Computed values

Calculations on rhombohedral Pd-Ga compound Pd6Ga [R-3m] with r2SCAN meta-GGA yield a formation energy of -0.23 eV atom⁻¹.
With r2SCAN+rVV10, we obtain for monoclinic Ba6Te5Se [C2/m] a hole effective mass at 7° from the a axis of 0.68 m₀, a hole eff. mass (b direction) of 0.69 m₀ and a hole effective mass m_h* at 7° from the (001) normal of 0.70 m₀.
With r2SCAN+U, we obtain for triclinic SrMo(PO4)2 [P-1] an elastic stiffness constant C44 of 35.8 GPa, an elastic stiffness constant C55 of 25.6 GPa, an elastic stiffness constant C66 of 21.1 GPa, an elastic stiffness constant C14 of 11.7 GPa, an elastic stiffness constant C15 of 30.4 GPa and an elastic stiffness constant C16 of 11.4 GPa.
Calculations on the 99Ru Mössbauer spectrum of HfV2Ru5B2 [P4/mbm] with r2SCAN meta-GGA yield an average isomer shift relative to Ru metal of -0.13 mm/s.